DFT results

Task: estimate the TASK result for the H interstitial near the SiO₂/Si(001) interface (model 3) (distance to interface 1 = 5.6 Å, in a-SiO₂, CN(O) = 1 at q = +1, CN(Si) = 1 at q = -1) (remark: one site in one model; one charge is only metastable; a lower state of another sort isn't counted; the same calculation in HSE06 missed its lab check).
Answer: Fermi energy relative to the Si VBM at which charge states +1 and 0 are equally stable 1.25 eV

Task: estimate the rev-vdW-DF2 result for Ni in place of one Pd atom 1.9 Å below the Pd(100) surface (remark: this method missed its lab check on pure metals).
Answer: substitution energy relative to bulk Pd and ferromagnetic bulk Ni 0.20 eV

Q: What does rev-vdW-DF2 give for Ir(CO) adsorbed on Ir(111) already carrying 5.8 CO adsorbates per square nanometre (supercell area of 1.03 nm²) (remark: this method missed its lab check on clean surfaces)?
A: The energy of formation from Ir(s), CH₄(g), H₂O(g) and H₂(g) is 2.53 eV and the coverage-induced change in adsorption energy from the clean surface (positive if weaker) is 0.23 eV.

Q: What does HSE06 on r²SCAN geometries give for a Zn atom (neighbours O at 1.78, 1.79 and 2.34 Å; nearest metal In at 2.96 Å; 2.69 Å from the defect) at an O vacancy (charge +1; the missing O was bonded to 2 In and 1 Zn; nearest metals In at 2.0 Å, In at 2.5 Å, Zn at 2.7 Å, Ga at 3.3 Å and In at 3.6 Å) in low-density a-InGaZnO₄ (ρ = 4.75 g/cm³) (remark: not checked against measurements; a learned potential made the glass; the isotropic part lacks core polarization; this form is never the stable one in HSE06)?
A: The a_iso(⁶⁷Zn) is -28.7 MHz, the ⁶⁷Zn hyperfine principal value (smallest in magnitude) is -23.2 MHz, the principal ⁶⁷Zn HFCC (middle in magnitude) is -27.6 MHz and the principal value of A(⁶⁷Zn) with the largest magnitude is -35.4 MHz.

Q: What does transition-state theory on r²SCAN-D4//PBE0-D3(BJ) give for the gas-phase reaction PH2(iPr) → PH3 + propene (remark: not checked against measurements)?
A: The log10 k∞ (s⁻¹) at 200 °C is -14.9, the log10 k∞ (s⁻¹) at 300 °C is -9.9 and the log10 k∞ (s⁻¹) at 400 °C is -6.4.

Task: estimate the r²SCAN+rVV10 result for one Pd atom on defect-free freestanding single-layer 1T-PtSe₂ (as adsorbed, periodic sheet model with 48 atoms).
Answer: highest occupied eigenvalue aligned to the electrostatic vacuum potential on the atom's side -5.31 eV and E_LUMO − E_vac (atom side) -4.43 eV

Q: What does PBE0-D3(BJ)/SMD//B3LYP-D4 give for the aqueous-phase Ge–Ge cleavage reaction of GeH(OH)₂-GeH₃ (a cluster model for Ge) with HF (3 additional explicit waters, etchant concentration 1 mol/L, direct mechanism with no adduct formation, alternative to the lowest-energy path located) (remark: this method missed its lab check; ωB97M-V's barriers for Ge and SiGe are far above those from measured etch rates)?
A: The free energy of activation ΔG_act (25 °C, max. rise from reactants or any prior minimum) is 143.0 kJ mol⁻¹.

Task: estimate the a mean-field microkinetic model on optB88-vdW//rev-vdW-DF2 (worse than guessing on published processes) result for Al₃Ti-on-Al₃Ti(110) thermal ALD (Al-terminated starting surface, TiI₄ pulse, then AlCl₃ pulse, then H₂ pulse) (doses: 10 Pa for 2 s then 100 Pa for 10 s then 100 Pa for 10 s, with 5 s purges) (remark: this model missed its lab check; saturation is unsure, as dense layers rebuild the surface; no growth of Al3Ti; that may be false, as this functional puts deposition too far uphill; the outcome rests on a by-product's vapour pressure, which is very unsure).
Answer: net Al growth per cycle at 200 °C -0.011 atoms/nm² and net Ti growth per cycle at 200 °C 0.00 atoms/nm²

Task: estimate the LDA on r²SCAN+rVV10 geometries result for Y(Hf) substitutional point defect at the 180° domain wall with (010) wall plane in FE orthorhombic Pca2_1 HfO₂ (Pbca-type wall (tetragonal X2⁻ mode changes sign, polar layers in register), net charge -1, defect at fractional position (0, 0, 0) of the nonpolar parent, wall area 53 Å² per defect, wall migration by the shift-across path (O crosses the cation plane)) (remark: not checked against measurements; uncorrected for its images' field, which can attract the wall).
Answer: energy barrier for the domain wall to step through the defect in the easier direction 0.897 eV, Ea for the wall step through the defect, harder direction 0.943 eV, largest overall uphill energy for the domain wall to get past the defect, easier of the two directions 0.919 eV and largest overall uphill energy for the domain wall to get past the defect, harder of the two directions 0.956 eV

Q: What does rev-vdW-DF2 give for the elementary step Al(Me-AMD)I* → Al(Me-AMD)* + I* over the Al–Ir-terminated (110) surface of IrAl (Me-amd: N,N'-dimethylacetamidinate) (remark: this method missed its lab check)?
A: The energy barrier for the surface reaction from the adsorbed initial state is 0.10 eV.

Q: What does ωB97M-V//ωB97X-D3(BJ) give for the gas-phase dissociation Ta(vinyl)F4⁻ → Ta(vinyl)F3⁻ + F (remark: not checked against measurements)?
A: The energy change on dissociation at 0 K is 6.01 eV.

Task: estimate the PBEsol on r²SCAN+rVV10 geometries result for anatase-phase TiO₂ in which 1 Be and 1 W replace Ti atoms in a cell of 8 formula units (most stable arrangement identified, P1 cell fully relaxed at 0 GPa, ideal anatase axis convention with a ≤ b) (remark: not checked against measurements).
Answer: mean Born dynamical charge of tungsten in the a direction 5.99 e, site-averaged b-axis Born effective charge of tungsten 6.04 e, mean Born effective charge Z*cc of W 7.36 e, mean Born dynamical charge of oxygen in the a direction -2.93 e, site-averaged b-axis Born effective charge of oxygen -2.98 e and mean Born effective charge Z*cc of O -2.63 e